Task: estimate the PBE0 result for SnZnO₂ (P4mm, No. 99).
Answer: calculated minimum direct band gap 3.405 eV